First-principles data

compound; symmetry; system; method; result
MnCuGa; P-6m2; (11-20) surface, 6.1 Å film; DFT-PBEsol; "mean distance to the nearest neighbour 2.480 Å; distance between the film's outermost nuclei 4.467 Å; shortest distance between two atoms 2.383 Å"
PdSc2Si2; -; thin film exposing the (100) face, about 13 Å thick, orientation given in the ordered crystal's axes, with magnesium in place of the outermost scandium; DFT-PBEsol; "mean distance to the nearest neighbour 2.559 Å; height between the outermost atoms 11.46 Å; distance from a replaced site to the nearest atom of the rest of the film 2.793 Å"
AuPd2Pt(11-20) slab; R-3m; 11.1 Å thick film; DFT-r2SCAN; "mean distance to the nearest neighbour 2.707 Å; distance between the film's outermost nuclei 10.00 Å; shortest distance between two atoms 2.582 Å"
Al2BaGe2(100) slab; I4/mmm; 6.4 Å thick film; DFT-PBEsol; "mean distance to the nearest neighbour 2.718 Å; distance between the film's outermost nuclei 4.519 Å; shortest distance between two atoms 2.517 Å"
Bi2I2SSe; Pm; atomically thin sheet, thickness 1 layer; HSE06+D3; "mean distance to the nearest neighbour 2.878 Å; height between the outermost atoms 3.981 Å; lattice constant a 4.201 Å; lattice constant b 7.395 Å"
NiPt5(010) slab; Cmmm; 5.8 Å thick film; DFT-PBEsol; "mean distance to the nearest neighbour 2.653 Å; distance between the film's outermost nuclei 3.646 Å; shortest distance between two atoms 2.652 Å"
barium metatantalate(11-20) slab; P-31m; 10.7 Å thick film; DFT-r2SCAN; "mean distance to the nearest neighbour 2.006 Å; distance between the film's outermost nuclei 10.15 Å; shortest distance between two atoms 1.797 Å"
Fe5O8; -; (110) film, about 10 Å thick, with S for the outermost O; DFT-PBEsol; "mean distance to the nearest neighbour 1.900 Å; height between the outermost atoms 9.733 Å; distance from a replaced site to the nearest atom of the rest of the film 2.163 Å"
InAlP2; I-42d; (110) surface, 8.0 Å film; DFT-HSE06; "mean distance to the nearest neighbour 2.384 Å; distance between the film's outermost nuclei 6.609 Å; shortest distance between two atoms 2.314 Å"
CrCu3Pd3; -; thin film exposing the (0001) face, about 11 Å thick, orientation given in the ordered crystal's axes, with manganese in place of the outermost chromium; DFT-PBEsol; "mean distance to the nearest neighbour 2.547 Å; height between the outermost atoms 8.797 Å; distance from a replaced site to the nearest atom of the rest of the film 2.544 Å"
NbS4Se2Sn2; C2/m; atomically thin sheet, 3-layer; r²SCAN+D3(BJ); "mean distance to the nearest neighbour 2.541 Å; height between the outermost atoms 15.06 Å; mean spacing of the layers 5.959 Å"
FeNi6Pd2(010) slab; C2/m; 3.6 Å thick film; DFT-r2SCAN; "mean distance to the nearest neighbour 2.391 Å; distance between the film's outermost nuclei 2.498 Å; shortest distance between two atoms 2.278 Å"